Crystal  Functional  Remark  Log10 of the binding constant at 25 °C
ScCl(H2O)7²⁺ + Cl⁻ = ScCl2(H2O)5⁺ + 2 H2O (aqueous)  r2SCAN-D4/SMD//B3LYP-D4 with 12 explicit outer waters  the same calculation in ωB97M-V/SMD missed its lab check; the method's mean absolute error on like measurements is 1.9 log units  1.5